DFT results

DD-PBE0 on HSE06 geometries run on alpha-aluminium oxide (R-3c), point defect Mo_i, charge +2, spin 1, about S6 symmetry, nucleus: Mo with 6 O at 2.07 Å and 2 Al at 2.30 Å, part of the defect and with the most spin finished: N↑ − N↓ in the atom's Voronoi cell = 1.554 electrons
HSE06 run on zinc-blende Si0.5Ge0.5, Sn_Ge–H_i complex, an ordered alloy, charge 0, spin 1/2, about C3v symmetry, nucleus: Si with 4 Ge at 2.40 Å, 6.14 Å from the atom with the most spin, mean of 3 alike (remark: this charge is never the stable one; sensitive to the k-mesh) finished: N↑ − N↓ in the atom's Voronoi cell = 0.013 electrons, Ns↑ − Ns↓ in the atom's PAW sphere = 0.001 electrons, p-orbital spin population in the atom's PAW sphere = 0.005 electrons
r2SCAN on HSE06 geometries run on wurtzite AlN (P63mc), Zr on Al's site, charge 0, spin 1/2, about Cs symmetry, nucleus: Al with 4 N at 1.85 to 1.90 Å, 3.2 Å from the atom with the most spin, mean of 2 alike finished: N↑ − N↓ in the atom's Voronoi cell = 0.007 electrons
HSE06 run on zinc-blende InP (F-43m), N on P's site next to P on In's site, charge +1, spin 1/2, about C3v symmetry, nucleus: P with 4 In at 2.55 to 2.56 Å, 3.71 Å from the atom with the most spin, mean of 3 alike (remark: this charge is never the stable one) finished: N↑ − N↓ in the atom's Voronoi cell = 0.022 electrons, Ns↑ − Ns↓ in the atom's PAW sphere = 0.001 electrons, p-orbital spin population in the atom's PAW sphere = 0.013 electrons